First-principles data

HfNi6Si4 in P-6m2, neutral Ni vacancy (12-fold site), 33-atom cell, from the pure elements by HSE06 hybrid DFT (remark: doubtful: it includes the strain energy of another functional's geometry) → formation energy E_f 1.63 eV
rhombohedral Tl₂MnSnCl₆(11-20) in #148, 11.1 Å thick film by r2SCAN meta-GGA (remark: not the ground state) → highest spin magnetic moment among all atomic sites 4.473 Bohr magnetons
tetragonal Mo₃B₂ in #127 by r2SCAN meta-GGA → electronic DOS in a window of about ±0.4 eV centered on the Fermi energy 0.487 states/eV per atom
trigonal Ti₉In₂GaN₃ in #164 by vdW-DF-cx (remark: doubtful: it includes the strain energy of another functional's geometry) → ΔEf -1.09 eV atom⁻¹
orthorhombic La₂Ni₂Au(100) in #65, 7.8 Å thick film by r2SCAN meta-GGA → mean nearest-neighbor separation 2.587 Å, distance between the top and bottom atomic planes of the slab 5.811 Å, minimum interatomic distance 2.366 Å
NiSi2, (311) film, about 15 Å thick, with Sn for the outermost Si by BEEF-vdW → electronic DOS in a window of about ±0.2 eV centered on the Fermi energy 0.202 states/eV per atom
double perovskite Ba₂YSbO₆, Ti on the Y site, substituted fraction x = 1/4 by GAM (remark: doubtful: it includes the strain energy of another functional's geometry) → energy of substitution 2.96 eV
orthorhombic As₅P in #39, two-dimensional structure, number of layers: 1 by rev-vdW-DF2 → energy of cleavage 0.52 J m-2
tetragonal La₂AlGe₂ in #127 by DFT (PBEsol) → electronic DOS in a window of about ±0.4 eV centered on the Fermi energy 0.496 states/eV per atom
orthorhombic Co₅Pt₂Pd in #25, Ag on the Pt site (next to 6 Co, 4 Pd and 2 Pt), substituted fraction x = 1/8 by DFT (PBEsol) → unit cell dimension a 3.693 Å, b-axis lattice constant 3.700 Å, c 7.201 Å, average distance from the dopant site to its 12 nearest neighbors 2.686 Å, relative change in volume per atom 0.307 %
Ba2Sc2O5 in P4/mmm, Ti substituting for Sc, 1 in 8 by DSH (remark: doubtful) → total spin moment per cell 0.500 Bohr magnetons, highest spin magnetic moment among all atomic sites 0.075 Bohr magnetons
monoclinic ordered K₀.₅Na₀.₅TlO in #8 by HSE06 hybrid DFT → ΔEf -0.90 eV atom⁻¹
tetragonal BeCN₂(110) in #122, 13.6 Å thick film by HSE06 hybrid DFT → ionisation energy 7.37 eV
HfZrTa2Sn2 in Fmm2 by DFT (PBEsol) → θD from the mean sound velocity 231.1 K
Sc2InAlN4 in Pmm2, Sn substituting for Sc (site 2 of 4), 12.5% Sn by HSE06 hybrid DFT → calculated largest eigenvalue gap in the neighborhood of the Fermi level 2.574 eV, calculated HOMO-LUMO energy gap ΔEHL 0.000 eV
BaV3O8 in R-3, Cl substituting for O (3-fold site), 1 in 24 by DFT (PBEsol) → electronic DOS in a window of about ±0.4 eV centered on the Fermi energy 0.313 states/eV per atom, spin polarization around the Fermi energy 91.20 %, total spin moment per cell 4 Bohr magnetons, highest spin magnetic moment among all atomic sites 0.984 Bohr magnetons
trigonal CaBi₂O₆(11-20) in #162, 5.5 Å thick film by HSE06 hybrid DFT → surface formation energy 1.02 J m-2
MgHgSi2P4 in I-4 by HSE06 hybrid DFT → ΔEf -0.32 eV atom⁻¹
Hf2CuAs4 in P-4m2, Ag substituting for Cu, 1 in 4 by DFT (PBEsol) → energy of substitution 0.62 eV
NaCaP in F-43m, (110) surface, 9.5 Å film by HSE06 hybrid DFT → mean nearest-neighbor separation 2.850 Å, distance between the top and bottom atomic planes of the slab 7.497 Å, minimum interatomic distance 2.796 Å
InAlSe2 in C2/c, (001) surface, 12.3 Å film by DFT-LDA → ionisation energy 5.12 eV
tetragonal hafnium dioxide(101) in #137, 5.8 Å thick film by GW (G0W0@r²SCAN) → calculated band gap 6.73 eV; vs measured: bulk HfO2 (phase not stated): band gap 5.68 eV (approximate value)
hexagonal W₂Mo₅C₇ in #187 by HSE06 hybrid DFT → electronic DOS in a window of about ±0.4 eV centered on the Fermi energy 0.145 states/eV per atom, polycrystalline shear modulus in the Voigt-Reuss-Hill approximation 291.6 GPa, polycrystalline Young's modulus (Hill) 704.1 GPa, C11 725.6 GPa, C12 240.7 GPa, C13 176.0 GPa
tetragonal Cs₂SeF₄Cl₂(101) in #87, 11.6 Å thick film by HSE06 hybrid DFT (remark: doubtful: it includes the strain energy of another functional's geometry) → surface formation energy 0.08 J m-2
trigonal InB₂P₂As in #156, Ge on the As site, substituted fraction x = 1/4 by r2SCAN meta-GGA → unit cell dimension a 3.520 Å, c 9.153 Å, average distance from the dopant site to its 4 nearest neighbors 2.123 Å, relative change in volume per atom -0.983 %
triclinic ordered Al₁.₅Ga₀.₅Ge₂O₇ in #1 by mTASK → calculated band gap 5.66 eV
PdTl2F6 in Fm-3m, In substituting for Tl, 1 in 8 by HSE06 hybrid DFT (remark: doubtful: it includes the strain energy of another functional's geometry) → energy of substitution 0.57 eV
triclinic RbSbS₂(010) in #2, 9.2 Å thick film by vdW-DF-cx → electron affinity χ 2.75 eV
orthorhombic molybdenum diarsenide in #36 by DFT (PBEsol) → ΔEf -0.27 eV atom⁻¹
orthorhombic Sc₂Se₂Te in #71, Bi on the Te site, substituted fraction x = 1/9 by r²SCAN+rVV10 → energy of substitution 2.07 eV
Cd4ZnS4Se in Cm, neutral S vacancy (site 3 of 4), 30-atom cell, from the pure elements by DFT-LDA (remark: doubtful: it includes the strain energy of another functional's geometry) → formation energy E_f 3.38 eV
tetragonal ordered ZnSe₀.₅Te₀.₅ in #121 by DFT (PBEsol) → conduction-band effective mass 0.08 m0